Compound & System & Method & Remark & Segregation energy ΔE$_{seg}$ from a bulk Mo substitutional site (negative if bound) [eV] \\
\hline
Sn-doped Σ11 (113)[1-10] symmetric tilt grain boundary in bcc Mo & Mo substitutional site, 2.7 Å off the boundary plane, 1 solute/0.99 nm² & r2SCAN & this method missed its lab check & -0.57 \\